Computed values

- wurtzite CdTe: Stillinger-Weber (force field) lowest optical phonon at the zone centre (negative if imaginary) 47.63 cm⁻¹
- Na3HgF6 (R3): PET-MAD-S 1.6 (machine-learned potential) lowest optical phonon at the zone centre (negative if imaginary) 106.7 cm⁻¹
- Si3GeO8 (Pmmm): DFT-r2SCAN lowest optical phonon at the zone centre (negative if imaginary) 203.2 cm⁻¹
- MoCo3 (Pm-3m): EAM (force field) lowest optical phonon at the zone centre (negative if imaginary) 173.9 cm⁻¹
- Cs2HfBr6 (P-3m1): DFT-r2SCAN lowest optical phonon at the zone centre (negative if imaginary) 35.93 cm⁻¹, mean electronic relative permittivity 3.209, long-wavelength refractive index (mean over directions) 1.792, birefringence (extraordinary less ordinary index) -0.028
- Na2Au2SnPbO4 (C2): DFT-PBEsol lowest optical phonon at the zone centre (negative if imaginary) 38.47 cm⁻¹
- In6ZnGeN8 (P-42m): DFT-r2SCAN lowest optical phonon at the zone centre (negative if imaginary) 90.97 cm⁻¹
- Ba4Pt (Pm-3m): DFT-r2SCAN lowest optical phonon at the zone centre (negative if imaginary) 41.74 cm⁻¹, electron-phonon coupling constant λ 0.192, electrons' mean free path at 300 K 11.00 nm
- Zr6WPt (I4/mmm): DFT-r2SCAN lowest optical phonon at the zone centre (negative if imaginary) 98.35 cm⁻¹
- CuNbO3 (C2/m), under biaxial strain of -1.5% in the (100) plane: DFT-r2SCAN lowest optical phonon at the zone centre (negative if imaginary) 38.14 cm⁻¹
- NbRhPb (F-43m): DFT-r2SCAN lowest optical phonon at the zone centre (negative if imaginary) 159.8 cm⁻¹, mean lattice thermal conductivity at 300 K 12.26 W/(m K), mean lattice thermal conductivity at 300 K with a single isotope of each element 12.29 W/(m K)
- VFe2 (I4/mmm): DFT-PBEsol (remark: doubtful) lowest optical phonon at the zone centre (negative if imaginary) 225.4 cm⁻¹
- La2Rh (R-3m), under biaxial strain of -1.6% in the (0001) plane: DFT-PBEsol lowest optical phonon at the zone centre (negative if imaginary) 67.55 cm⁻¹
- Ga5N2PAs2 (Cm): DFT-PBEsol lowest optical phonon at the zone centre (negative if imaginary) 64.39 cm⁻¹
- CdSnGeO4 (Pmc21): MACE-MPA-0 (machine-learned potential) (remark: doubtful: it relaxed to a cell whose proportions differ from the given one's by over 8%) lowest optical phonon at the zone centre (negative if imaginary) 48.19 cm⁻¹
- RbMgZnBO3Br2 (R3), on the lattice of KMgZnBO3Br2: SevenNet-l3i5 (machine-learned potential) lowest optical phonon at the zone centre (negative if imaginary) 28.65 cm⁻¹